Simulation summary

Within r2SCAN on r2SCAN+rVV10 geometries, a surface Ru atom (bonded to 6 Al and 4 Ru, and to N of the adsorbate; 0.1 Å above the adsorbate-free surface's top heavy atom) beside reacted Sn(NMe2)4 (split into C6H18N3Sn (on Al and Ru) and C2H6N (on Al and Ru)) on bare RuAl(110) (coverage 1.00 per nm²) (remark: other products may be lower) is found to have a Bader effective charge of ruthenium in the ground state of -1.30 e and a Bader charge of Ru with the core hole (hole charge included) of -1.21 e.
Within r2SCAN on r2SCAN+rVV10 geometries, a surface Ru atom (bonded to H and 9 Ru, and to Si of the adsorbate; 0.1 Å above the adsorbate-free surface's top heavy atom; one of 6 alike) beside reacted trisilylamine (split into H6NSi3 (on Ru) and 3 × H (on Ru)) on bare Ru(0001) (coverage 0.99 per nm²) (remark: other products may be lower) is found to have a Bader effective charge of ruthenium in the ground state of -0.21 e, a Bader charge of Ru with the core hole (hole charge included) of -0.49 e and an initial-state ΔBE(Ru 3d5/2) range across like atoms (max − min) of 0.13 eV.
Within r2SCAN, interstitial Ru in amorphous W36Si14N50 (initial guess: largest voids, structure relaxed, mean across sites) (remark: a learned potential made the glass) is found to have a net atomic charge of Ru at its resting site from Bader analysis of 0.02 e, a Bader volume of Ru at its equilibrium site of 17.1 Å³, a local magnetic moment of Ru in the relaxed position of 0.0 Bohr magnetons and a minimum interatomic distance to Ru at its resting site of 2.06 Å.
Within r2SCAN on r2SCAN+rVV10 geometries, a Ru atom (in O4Ru; bonded to 4 O, and to Si and 2 Ti of the surface) of reacted RuO4 (split into O3Ru (on Si and Ti) and O (on Si and Ti)) on bare C54-TiSi2(001) (coverage 0.64 per nm²) (remark: the thin slab distorts; the surface is metastable, as it has a lower form; other products may be lower) is found to have a Bader effective charge of ruthenium in the ground state of 0.51 e, a Bader charge of Ru with the core hole (hole charge included) of 0.32 e and a Bader electrons gained by the adsorbate upon core-hole creation (overestimates the charge transfer) of 1.01.
Within r2SCAN, a ruthenium atom occupying a carbon lattice site in cubic TiC in Fm-3m is found to have a Bader charge on Ru of -0.68 e, an atomic magnetic moment of ruthenium of 0.0 Bohr magnetons, a relaxation volume of 15.3 Å³, a shortest Ru-Ti interatomic distance of 2.20 Å and a shortest Ru-C interatomic distance of 2.29 Å.
Within r2SCAN, an isolated Ru atom dissolved in a-SiOC (9% C, no H) (charge state +2, ground-state site in each structural model, averaged over models) (remark: the glass is a bond-switching model) is found to have a Bader charge on the Ru atom of 0.45 e and a net spin magnetization of 1.3 Bohr magnetons.
Within r2SCAN, interstitial Ru in amorphous Hf2Si2O5N2 (charge state -1, ground-state site in each structural model, averaged over models) (remark: a learned potential made the glass) is found to have a Bader charge on the Ru atom of -0.18 e and a net spin magnetization of 1 Bohr magnetons.
A Ru atom (in C14H17Ru; bonded to 10 C) of the adsorbed product of the step Ru(EtCp)2 → C14H17Ru* + H* (Ru(EtCp)2 dissociates at a C-H bond of an ethyl's CH3) on clean (111) surface of iridium (adsorbate coverage of 0.98 per nm²) was studied in r2SCAN on r2SCAN+rVV10 geometries (remark: the product may have lower forms), where its Bader effective charge of ruthenium in the ground state equals 0.62 e.
one Ru adatom on unsupported monolayer graphene bearing a divacancy in the 555-777 configuration (at its landing site) was studied in r2SCAN+rVV10, where its Bader charge on the Ru atom equals 0.50 e, its Ru magnetic moment (Hirshfeld) equals 0.00 Bohr magnetons, its net spin magnetization equals 0 Bohr magnetons and its nearest-neighbor Ru–C distance equals 1.92 Å.
Within r2SCAN, interstitial Ru in amorphous W64B20N16 (initial guess: largest voids, structure relaxed, mean across sites) (remark: a learned potential made the glass) is found to have a Bader charge of Ru at the saddle point of the lowest-barrier hop of -0.32 e, a volume of the Bader basin of Ru at the easiest hop's saddle of 15.4 Å³, a magnetic moment of Ru at the easiest hop's saddle of 0.0 Bohr magnetons and a distance from Ru to its nearest atom at the easiest hop's saddle of 2.03 Å.
Within r2SCAN, the ruthenium interstitial in cubic TaC in Fm-3m is found to have a Bader charge on Ru of -0.05 e, an atomic magnetic moment of ruthenium of 0.0 Bohr magnetons, a relaxation volume of 24.4 Å³, a shortest Ru-C interatomic distance of 1.99 Å and a shortest Ru-Ta interatomic distance of 2.20 Å.
Within r2SCAN, an extra Ru atom in amorphous GeSe2 (charge 0, mean over cells) (remark: a learned potential made the glass; the guest binds to a flaw of the glass in some cells) is found to have a Bader charge of Ru at the start of migration of 0.24 e, a net spin moment at the start of migration of 0 Bohr magnetons, a d_min(Ru–X), X = any atom, migration initial state of 2.42 Å and an E_strain of the glass (initial state of migration) of 2.12 eV.
an extra Ru atom in amorphous W4N (relaxed from the largest voids, mean over sites) was studied in r2SCAN (remark: a learned potential made the glass), where its Bader charge of Ru at the saddle point of the lowest-barrier hop equals -0.38 e, its volume of the Bader basin of Ru at the easiest hop's saddle equals 15.8 Å³, its magnetic moment of Ru at the easiest hop's saddle equals 0.0 Bohr magnetons and its distance from Ru to its nearest atom at the easiest hop's saddle equals 2.11 Å.
Within r2SCAN, interstitial Ru in amorphous Ti38B25N37 (initial guess: largest voids, structure relaxed, mean across sites) (remark: a learned potential made the glass) is found to have a net atomic charge of Ru at its resting site from Bader analysis of 0.02 e, a Bader volume of Ru at its equilibrium site of 16.1 Å³, a local magnetic moment of Ru in the relaxed position of 0.0 Bohr magnetons and a minimum interatomic distance to Ru at its resting site of 2.07 Å.
Within r2SCAN, Ru_i diffusion in hexagonal ZrB2 in P6/mmm is found to have a q_Bader(Ru) at the transition state of -0.67 e, a μ(Ru) at the transition state of 0.0 Bohr magnetons, a saddle-point relaxation volume of 24.8 Å³, a nearest ruthenium-boron distance at the transition state of 2.04 Å and a nearest ruthenium-zirconium distance at the transition state of 2.09 Å.
Within r2SCAN, an extra Ru atom in amorphous Al2SiO5 (charge 0, mean over cells) (remark: a learned potential made the glass; an electronic state is unsure) is found to have a Bader charge of Ru at the migration saddle point of -0.04 e, a N↑ − N↓ at the saddle point of migration of 1 Bohr magnetons, a NN distance of Ru (migration transition state, TS) of 2.11 Å and an E_strain(TS) of the amorphous host, migration of 1.91 eV.
Within r2SCAN, an extra Ru atom in hydrogenated amorphous silicon carbonitride (SiCN:H) with 21% H (charge +3, mean over cells' lowest sites) (remark: the glass is a bond-switching model; the guest binds to a flaw of the glass in some cells) is found to have a Bader charge on the Ru atom of 0.27 e and a net spin magnetization of 1 Bohr magnetons.
Ru_i diffusion in hexagonal MoC in P-6m2 was studied in r2SCAN, where its q_Bader(Ru) at the transition state equals -0.24 e, its μ(Ru) at the transition state equals 0.0 Bohr magnetons, its saddle-point relaxation volume equals 22.2 Å³, its nearest ruthenium-carbon distance at the transition state equals 1.94 Å and its nearest ruthenium-molybdenum distance at the transition state equals 2.29 Å.
Ru adatom on free-standing single-layer 1H-MoS2 under 4% biaxial tensile strain, with one S vacancy in the top face and one in the bottom face as close as possible (at its landing site) was studied in r2SCAN+rVV10, where its Bader charge on the Ru atom equals -0.37 e, its Ru magnetic moment (Hirshfeld) equals 1.07 Bohr magnetons, its net spin magnetization equals 0 Bohr magnetons and its nearest-neighbor Ru–Mo distance equals 2.42 Å.
Within r2SCAN, Ru migration by the interstitial mechanism in HfN in Fm-3m is found to have a net atomic charge of Ru from Bader analysis, lowest-energy state of -1.43 e, a Ru magnetic moment in the lowest-energy configuration of 0.0 Bohr magnetons, a ground-state relaxation volume of 26.1 Å³, a minimum Ru-N distance in the ground state of 1.95 Å and a minimum Ru-Hf distance in the ground state of 2.36 Å.
A ruthenium atom occupying a vanadium lattice site in trigonal V2N in P-31m was studied in r2SCAN, where its Bader charge on Ru equals -0.26 e, its atomic magnetic moment of ruthenium equals 0.0 Bohr magnetons, its relaxation volume equals 1.7 Å³ and its shortest Ru-N interatomic distance equals 2.00 Å.
interstitial Ru in amorphous La2O3 (charge state 0, ground-state site in each structural model, averaged over models) was studied in r2SCAN (remark: a learned potential made the glass), where its Bader charge on the Ru atom equals 0.05 e and its net spin magnetization equals 1.3 Bohr magnetons.
Within r2SCAN, ruthenium diffusion by exchange with a vacancy in hexagonal TaN in P-6m2 (occupying the Ta lattice site, associated with a missing Ta atom) is found to have a net atomic charge of Ru from Bader analysis, lowest-energy state of 0.53 e, a Ru magnetic moment in the lowest-energy configuration of 0.0 Bohr magnetons, a ground-state relaxation volume of -3.1 Å³ and a minimum Ru-N distance in the ground state of 1.95 Å.
Within r2SCAN on r2SCAN+rVV10 geometries, a Ru atom (in C5H5Ru; bonded to 5 C, and to 4 Pt of the surface) of the adsorbed product of the step RuCp2 → Ru(C5H5)* + C5H5* on bare Pt(111) (coverage 0.94 per nm²) (remark: the program warned about the relaxation's electronic state; the product may have lower forms) is found to have a Bader effective charge of ruthenium in the ground state of 0.56 e, a Bader charge of Ru with the core hole (hole charge included) of 0.23 e and a Bader electrons gained by the adsorbate upon core-hole creation (overestimates the charge transfer) of 1.14.
Within r2SCAN, a ruthenium atom occupying a boron lattice site in hexagonal NbB2 in P6/mmm is found to have a Bader charge on Ru of -1.14 e, an atomic magnetic moment of ruthenium of 0.0 Bohr magnetons, a relaxation volume of 14.0 Å³ and a shortest Ru-B interatomic distance of 1.98 Å.
Within r2SCAN, interstitial Ru in amorphous Ta3N5 (charge state +1, ground-state site in each structural model, averaged over models) (remark: a learned potential made the glass; charge or spin leaves the guest in some cells) is found to have a Bader charge on the Ru atom of 0.85 e and a net spin magnetization of 1 Bohr magnetons.
Ruthenium diffusion by exchange with a vacancy in cubic NbC in Fm-3m (occupying the Nb lattice site, associated with a missing Nb atom) was studied in r2SCAN, where its q_Bader(Ru) at the transition state equals 0.54 e, its μ(Ru) at the transition state equals 0.0 Bohr magnetons, its saddle-point relaxation volume equals 3.2 Å³ and its nearest ruthenium-carbon distance at the transition state equals 1.99 Å.
Within r2SCAN+rVV10, Ru single atom + V_S(top) + V_S(bottom), nearest pair, in free-standing 1T-SnS2 monolayer (at its landing site) is found to have a Bader charge on the Ru atom of 0.06 e, a Ru magnetic moment (Hirshfeld) of 0.00 Bohr magnetons, a net spin magnetization of 0 Bohr magnetons, a nearest-neighbor Ru–S distance of 2.23 Å and a nearest-neighbor Ru–Sn distance of 2.48 Å.
Within r2SCAN, interstitial Ru in amorphous ZrO2 (charge state -1, ground-state site in each structural model, averaged over models) (remark: a learned potential made the glass) is found to have a Bader charge on the Ru atom of -0.08 e and a net spin magnetization of 1 Bohr magnetons.
Within r2SCAN on r2SCAN+rVV10 geometries, a Ru atom (bonded to 4 O) of gaseous ruthenium tetroxide (RuO4) (free molecule) is found to have a Bader effective charge of ruthenium in the ground state of 2.21 e and a Bader charge of Ru with the core hole (hole charge included) of 1.74 e.
Within r2SCAN, the ruthenium interstitial in hexagonal Ti3SiC2 in P63/mmc is found to have a Bader charge on Ru of -1.50 e, an atomic magnetic moment of ruthenium of 0.0 Bohr magnetons, a relaxation volume of 12.3 Å³, a shortest Ru-Si interatomic distance of 2.28 Å and a shortest Ru-Ti interatomic distance of 2.52 Å.